Computed values

monoclinic AlWO4 (space group No. 12), temperature: 300; r2SCAN; lattice thermal conductivity κL in the c direction at 300 K from the phonon BTE with the r2SCAN functional 27.78 W/(m K)
monoclinic Sr4Si4C3 (space group No. 4), temperature: 300; r2SCAN; lattice thermal conductivity κL in the c direction at 300 K from the phonon BTE with the r2SCAN functional 0.56 W/(m K)
tetragonal Cu2BeSiSe4 (space group No. 82), temperature: 300; r2SCAN; lattice thermal conductivity κL in the c direction at 300 K from the phonon BTE with the r2SCAN functional 6.85 W/(m K)
tetragonal Zn2AuGaTe4 (space group No. 121), temperature: 300; r2SCAN+rVV10; lattice thermal conductivity κL in the c direction at 300 K from the phonon BTE with the r2SCAN functional 1.32 W/(m K)
tetragonal AgAlTe2 (space group No. 115), temperature: 300; r2SCAN+rVV10; lattice thermal conductivity κL in the c direction at 300 K from the phonon BTE with the r2SCAN functional 1.62 W/(m K)
wurtzite-derived orthorhombic ZnSnN2 (space group No. 33), temperature: 300; r2SCAN+rVV10; lattice thermal conductivity κL in the c direction at 300 K from the phonon BTE with the r2SCAN functional 49.43 W/(m K)
hexagonal PbAs2O6 (space group No. 193), temperature: 300; r2SCAN; lattice thermal conductivity κL in the c direction at 300 K from the phonon BTE with the r2SCAN functional 4.16 W/(m K)
orthorhombic BaNiO3 (space group No. 62), temperature: 300; r2SCAN; lattice thermal conductivity κL in the c direction at 300 K from the phonon BTE with the r2SCAN functional 3.38 W/(m K)
tetragonal ZnGa2SiSb4 (space group No. 82), temperature: 300; r2SCAN+rVV10; lattice thermal conductivity κL in the c direction at 300 K from the phonon BTE with the r2SCAN functional 21.80 W/(m K)
trigonal AlSi2S (space group No. 164), temperature: 300; r2SCAN+D4; lattice thermal conductivity κL in the c direction at 300 K from the phonon BTE with the r2SCAN functional 2.57 W/(m K)
rhombohedral MgPtO3 (space group No. 148), temperature: 300; r2SCAN; lattice thermal conductivity κL in the c direction at 300 K from the phonon BTE with the r2SCAN functional 13.75 W/(m K)
tetragonal BaSiI (space group No. 82), temperature: 300; r2SCAN; lattice thermal conductivity κL in the c direction at 300 K from the phonon BTE with the r2SCAN functional 0.29 W/(m K)
ZnGa4ON4 (space group R3m), temperature: 300, grain: 20; r2SCAN; lattice thermal conductivity κL in the c direction at 300 K from the phonon BTE with the r2SCAN functional 46.76 W/(m K)
CuAu-ordered Ga0.5Al0.5N, temperature: 300, grain: 20; r2SCAN; lattice thermal conductivity κL in the c direction at 300 K from the phonon BTE with the r2SCAN functional 118.57 W/(m K)
CaB2O4 (space group Pbcn), temperature: 300; r2SCAN; lattice thermal conductivity κL in the c direction at 300 K from the phonon BTE with the r2SCAN functional 2.12 W/(m K)
Ag3CuSi2Te6 (space group P1), temperature: 300; r2SCAN+rVV10; lattice thermal conductivity κL in the c direction at 300 K from the phonon BTE with the r2SCAN functional 0.55 W/(m K)
trigonal NaGa3N3H (space group No. 156), temperature: 300; r2SCAN; lattice thermal conductivity κL in the c direction at 300 K from the phonon BTE with the r2SCAN functional 2.82 W/(m K)
trigonal AlSiP (space group No. 156), temperature: 300, grain: 20; r2SCAN+rVV10; lattice thermal conductivity κL in the c direction at 300 K from the phonon BTE with the r2SCAN functional 81.40 W/(m K)
monoclinic HfB2O5 (space group No. 14), temperature: 300; r2SCAN; lattice thermal conductivity κL in the c direction at 300 K from the phonon BTE with the r2SCAN functional 13.66 W/(m K); phonon thermal conductivity divided by linear expansion coefficient at 300 K from r2SCAN 3.00 MW/m
Mg2AlO2(BO3) (space group Pbam), temperature: 300; r2SCAN; lattice thermal conductivity κL in the c direction at 300 K from the phonon BTE with the r2SCAN functional 29.05 W/(m K)
quartz-type BPO4 (space group No. 152), temperature: 300; r2SCAN+rVV10; lattice thermal conductivity κL in the c direction at 300 K from the phonon BTE with the r2SCAN functional 24.76 W/(m K)
orthorhombic TiGeO4 (space group No. 65), temperature: 300, grain: 20; r2SCAN; lattice thermal conductivity κL in the c direction at 300 K from the phonon BTE with the r2SCAN functional 29.57 W/(m K)
BaMg3Al2Si2O10F2 (space group C2), temperature: 300; r2SCAN; lattice thermal conductivity κL in the c direction at 300 K from the phonon BTE with the r2SCAN functional 2.01 W/(m K)
tetragonal VBO4 (space group No. 141), temperature: 300; r2SCAN; lattice thermal conductivity κL in the c direction at 300 K from the phonon BTE with the r2SCAN functional 45.41 W/(m K)